According to rev-vdW-DF2, Rh(CH2CHCH)(CO)2 on O/Rh(111) at an O precoverage of 9.9 atoms/nm² (A = 1.01 nm²) (remark: the layer rearranges into a higher form than its reference, and a lower one may exist; the search may have missed a lower arrangement of the layer) has a nearest-neighbour distance from adsorbate Rh to surface Rh of 2.59 Å, a d(C_ads–Rh_surf), shortest of 1.99 Å, a d_max(Rh-C) within the adsorbate of 2.27 Å, a maximum C-C bond length within the adsorbate of 1.42 Å and a d_max(C-O) within the adsorbate of 1.17 Å.

According to r²SCAN + spin-orbit coupling, Y3Ir (Pnma) (after r2SCAN structural relaxation, unit cell with c < a < b) has a ballistic-limit conductance per cross-sectional area, current crossing the (111) plane of 0.109 ×10¹⁵ S/m².

According to harmonic transition-state theory on rev-vdW-DF2, the dissociation of adsorbed SiBr2N(CH3)2 into adsorbed N(CH3)2 and SiBr2 on the Si-terminated (112) surface of tetragonal WSi2 (remark: this method missed its lab check on barriers) has a log10 of the forward rate coefficient in s⁻¹ at 200 °C of 11.1, a log10 of the forward rate coefficient in s⁻¹ at 300 °C of 11.5, a log10 of the forward rate coefficient in s⁻¹ at 400 °C of 11.7 and a log10(k_rev/s⁻¹) at 300 °C, per site at unit coverages of 10.3.

According to r2SCAN, a Ga atom (bonded to 4 O; 3.73 Å from the defect) at an O vacancy holding one H (charge -1; as H on metal; the missing O was bonded to 1 In and 2 Zn; nearest metals Zn at 1.9 Å, Zn at 1.9 Å, In at 2.5 Å, Zn at 3.0 Å and Ga at 3.1 Å) in a-In–Ga–Zn–O with cation ratio In:Ga:Zn = 1:1:4 (remark: not checked against measurements; a learned potential made the glass; metals trap two of the electrons, and in HSE06 such forms are almost never as stable as charge +1; includes a lasting rearrangement of the glass; without the cell's charged background, about 0.2 eV higher per unit of positive charge; with the core hole its sign may differ) has an initial-state Ga 1s core-level shift (CLS) from the mean Ga binding energy in the defect-free film of -0.09 eV and a Ga 1s binding energy shift without final-state effects, relative to the same atom in the absence of the defect of -0.22 eV.